First-principles data

| Crystal | Symmetry | Method | Formation energy from the elements [eV per atom] |
|---|---|---|---|
| La4Rh2Ga intermetallic | Cc, #9 | DFT (r2SCAN) | -0.67 |
| Er4Co3Ga16 | P4/mmm | DFT (r2SCAN) | -0.51 |
| calcium platinum phosphide Ca6PtP2 | P-62m, #189 | r²SCAN+rVV10 | -0.96 |
| silver indium hafnium sulfide AgInHfS3 | Cmcm, #63 | DFT (r2SCAN) | -1.07 |
| copper palladium bromide Cu3PdBr8 | C2/m, #12 | r²SCAN+U+rVV10 | -0.43 |
| MAX-phase Nb2GeC | - | DFT (r2SCAN) | -0.60 |
| CrNiIr intermetallic | Imm2, #44 | DFT (r2SCAN) | -0.09 |
| calcium palladium fluoride CaPdF6 | R-3m, #166 | DFT (r2SCAN) | -2.48 |